Simulation summary

- NbRu4Ga3 [#229]: r2SCAN density 10.46 g/cm³, energy above competing phases 33 meV/atom, cohesive energy 5.46 eV/atom, states at Fermi level 0.47 per eV per atom